Simulation summary

Compound; Space group; Functional; Energy offset between the first and second valence bands [eV]
RbLa2AgS4; Cmcm, no. 63; r2SCAN+rVV10; 0.00
Li2MgBr4; Cmmm, no. 65; r2SCAN meta-GGA; 0.00
La2MgH8; Immm; r2SCAN meta-GGA; 0.68
Rh3SBr7; P3m1, no. 156; r2SCAN+rVV10; 0.09
Ac(OH)S; P3m1, no. 156; r2SCAN meta-GGA; 0.00
SrCaAs2; P-62m; r2SCAN+rVV10; 0.00
K2SrGeCl6; R3, no. 146; r2SCAN+rVV10; 1.28
C2H9Cl2N5; P21/c, no. 14; r2SCAN+rVV10; 0.00
C15H14N2OS; P-1, no. 2; r2SCAN+rVV10; 0.06
CdZnSe2; Cm, no. 8; r2SCAN+rVV10; 0.01
CTGS (Ca3Ga3TaSi2O14); -; r2SCAN meta-GGA; 0.00
C12H10CdN6O3; P-1, no. 2; r2SCAN+rVV10; 0.00